Computed values

## monoclinic ZrO<sub>2</sub> (P2<sub>1</sub>/c, No. 14), (N<sub>O</sub> + C<sub>O</sub>) complex, charge +2, spin 1/2, on the O site with 3 Zr at a mean 2.09 Å and the O site with 3 Zr at a mean 2.09 Å, about C1 symmetry, nucleus: Zr with 6 O at 2.04 to 2.29 Å and 1 C at 2.41 Å, 2.41 Å from the atom with the most spin
PBEsol on HSE06 geometries results
remark: hardly checked against measurements for such a metal; much of the isotropic part may be the PAW potential's error; the isotropic part is numerically unsure by about 3 MHz; the orbital term is left out, and may be large; the isotropic part lacks core polarization
a<sub>iso</sub>(⁹¹Zr): -17.9 MHz